HfO₄Si [I4₁/amd], vacant silicon site, charge -1, spin 1/2, about C1 symmetry, nucleus: O with 1 O at 1.31 Å and 2 Hf at 2.17 to 2.30 Å, 1.31 Å from the atom with the most spin by DD-PBE0 on HSE06 geometries → isotropic ¹⁷O hyperfine coupling a -27.5 MHz, axial ¹⁷O hyperfine coupling b (A∥ = a + 2b) -47.7 MHz, quadrupole coupling eQVzz/h of ¹⁷O -14.0 MHz, net spin on the atom (in its Voronoi cell) 0.259 electrons
dissociation step *COOH → *CO + *OH on the (110) facet of NiAl terminated by both Al and Ni by r2SCAN+rVV10//rev-vdW-DF2 (remark: the same calculation in rev-vdW-DF2 missed its lab check) → activation barrier from the adsorbed reactant 0.56 eV
C–Se pair (neutral atoms, isolated), putative electronic ground state by scalar-relativistic r2SCAN → highest occupied orbital energy (0.9 Å apart) -3.96 eV, highest occupied orbital energy (1 Å apart) -4.80 eV, highest occupied orbital energy (1.1 Å apart) -5.41 eV, highest occupied orbital energy (1.2 Å apart) -5.87 eV, highest occupied orbital energy (1.3 Å apart) -6.27 eV, highest occupied orbital energy (1.4 Å apart) -6.63 eV
Ti(CH3CH(CH3)O)3(NH) adsorbed on N/Ti-terminated TiN(100) by rev-vdW-DF2 → net Bader charge on the adsorbate -1.11 e, work function change on adsorption (one adsorbate per 1.34 nm²) -0.36 eV, highest harmonic wavenumber of the adsorbate 3409 cm-1
layered hexagonal (held flat) AlN with Er on 50% of the cation sites, stress-free, one quasi-random Al24Er24N48 cell by r2SCAN (remark: not checked against measurements) → lattice constant a 3.625 Å, lattice constant c 4.667 Å
amorphous InGaZnO₄, Zn atom (bonded to 4 O; to 5 O without the defect; 2.41 Å from the defect) at interstitial H (charge -1; as a hydroxyl; nearest metals Zn at 2.4 Å, Ga at 2.7 Å, In at 2.8 Å, In at 2.9 Å and Zn at 3.3 Å) by r2SCAN (remark: such values missed their lab check; a learned potential made the glass; metals trap two of the electrons, and in HSE06 such forms are almost never as stable as charge +1; includes a lasting rearrangement of the glass) → quadrupole coupling C_Q of ⁶⁷Zn 27.3 MHz, field-gradient asymmetry η 0.16
NF3 adsorbed on Si0.5Ge0.5(100)-(2×1), with one H on each dimer atom, coverage 0.82 per nm², reacted: split into NF2 (on Ge) and F (on Si), 1 F-N bond opened by rev-vdW-DF2//r2SCAN+rVV10 (remark: not checked against measurements; one random arrangement of the alloy; other products may be lower) → reactive adsorption energy from the gas (negative if exothermic) -2.78 eV
clean (0001)-oriented α-Al₂O₃ surface, C atom (bonded to 3 H and Pt; one of 3 alike) of intact adsorbed Pt(MeCp)Me3, coverage = 0.73/nm2 by PBEsol ΔSCF on r2SCAN+rVV10 geometries (remark: its lab check passed, but had no case like this) → core-level C 1s binding energy (from the vacuum level of the adsorbate-free surface, calibrated to one measured line) 289.47 eV
TaI₅* + H* → TaI₄* + HI* on Al-terminated Al₃Ta(110) by optB88-vdW//rev-vdW-DF2 (remark: this method puts whole depositions too far uphill) → reaction energy (each species adsorbed separately) 0.11 eV
RuCp2 adsorbed on chlorinated monoclinic HfO2(-111), with 2.3 terminal Cl and 6.9 bridging Cl per nm², coverage 0.76 per nm², intact by r2SCAN+rVV10 (remark: not checked against measurements) → adsorption energy (negative if bound) -0.50 eV
gaseous CH3Cl⁺, doublet, cation of: chloromethane by ωB97X-D3(BJ) → zero-point energy 0.925 eV, lowest harmonic wavenumber 482 cm-1, highest harmonic wavenumber 3131 cm-1
product complex of the gas-phase ligand exchange Ru(C2H5)Cp(CO)2 + BH3 → RuHCp(CO)2 + BH2CH2CH3, in the singlet electronic state by ωB97X-D3(BJ) → B-C distance (bond that the reaction forms) 1.60 Å, B-C Mayer bond order (bond that the reaction forms) 1.06